Simulation summary

ωB97M-V//ωB97X-D3(BJ) predicts that gaseous SrBr2 (name: strontium dibromide) has an energy of the relaxed cation relative to the cation at the neutral geometry of -1.19 eV and an energy of the relaxed anion relative to the anion at the neutral geometry of -0.18 eV. r2SCAN on HSE06 geometries predicts that a substitutional Nb impurity at the Si site (Nb<sub>Si</sub>) in α-quartz SiO<sub>2</sub> (charge -1, spin 1, about C2 symmetry, nucleus: O with 2 Si at 1.60 to 1.63 Å, 3.52 Å from the atom with the most spin, mean of 2 alike) has a C<sub>Q</sub>(¹⁷O) of -5.08 MHz and a site spin magnetisation (Voronoi-cell integration) of 0.013 electrons. optB88-vdW//rev-vdW-DF2 gives Ni(iPr-amd)2 adsorbed on Al/Ni-terminated NiAl(110) precovered with 21.9 Ni per nm² (1.64 nm² cell, iPr-amd: N,N'-diisopropylacetamidinate) (remark: the same calculation in rev-vdW-DF2 missed its lab check on clean surfaces) an adsorption energy ΔE<sub>ads</sub> (exothermic negative) of -3.94 eV. r2SCAN meta-GGA gives an O atom (of a hydroxyl; neighbours Ga at 2.02 Å (which has 5 O), Ga at 2.06 Å (5 O), Zn at 2.06 Å (5 O); H at 0.985 Å; 0.98 Å from the defect) at interstitial H (charge +1; as a hydroxyl; nearest metals Ga at 2.6 Å, Zn at 2.6 Å, Ga at 2.6 Å, Ga at 2.9 Å and Ga at 3.3 Å) in amorphous phase of In-Ga-Zn-O with 2:3:1 cation stoichiometry (remark: such values missed their lab check; a learned potential made the glass) a C_Q (e²qQ/h) of ¹⁷O of -5.54 MHz and an electric-field-gradient (EFG) asymmetry η of 0.29. r2SCAN+rVV10//rev-vdW-DF2 gives the reaction Al(CH3CH(CH2)CH3)2Cl* → Al(CH3CH(CH2)CH3)2* + Cl* on Al/Rh-terminated RhAl(110) (remark: the same calculation in rev-vdW-DF2 missed its lab check) an apparent activation energy relative to the gas-phase reactant of -2.15 eV. HSE06 on r2SCAN geometries gives an O atom (bonded to 2 In and 1 Ga; 3.14 Å from the defect) at interstitial H (charge -1; as H on metal; nearest metals In at 1.8 Å, Zn at 1.9 Å, In at 2.3 Å, Ga at 2.5 Å and Zn at 3.4 Å) in amorphous phase of In-Ga-Zn-O with 5:1:3 cation stoichiometry (remark: such values missed their lab check; a learned potential made the glass; usually not the lowest form at this charge) a C_Q (e²qQ/h) of ¹⁷O of 5.76 MHz. r2SCAN meta-GGA predicts that an O atom (bonded to 3 Ga; 3.48 Å from the defect) at interstitial H (charge +1; as a hydroxyl; nearest metals Ga at 2.5 Å, Ga at 2.6 Å, Ga at 2.9 Å, Ga at 3.0 Å and Ga at 3.3 Å) in amorphous Ga<sub>2</sub>O<sub>3</sub> (a-Ga<sub>2</sub>O<sub>3</sub>) (remark: such values missed their lab check; a learned potential made the glass) has a C_Q (e²qQ/h) of ¹⁷O of 6.44 MHz and an electric-field-gradient (EFG) asymmetry η of 0.30. r2SCAN+rVV10 predicts that the reaction Hf-O + HF → Hf-F + H-O of one molecule with one Hf-O bond in non-crystalline HfAl<sub>2</sub>O<sub>5</sub> (at a typical 2.12 Å bond making Hf–O–Hf angles of 90° and 95°, target Hf bonded to 8 O, leaving O to 3 Hf) (remark: this method missed its lab check on reaction energies; a learned potential made the glass; other bonds change too; the search is unsure in glasses with a metal; the molecule falls apart with no barrier) has an energy change on reaction, starting from the free gas and the gas-free glass (negative when favoured) of -0.49 eV.